Computed values

Formula & System & Theory & Work function φ [eV] \\
\hline
La4GeSb & slab model of the (001) surface, approximately 9 Å thick, indexed in the ordered unit cell, with Bi on the outermost Sb sites & vdW-DF3-opt2 & 3.79 \\